First-principles data

ZnAg3Ca2 (space group Cm, No. 8)
functional: r²SCAN
density of states at the Fermi level: 0.44 per eV per atom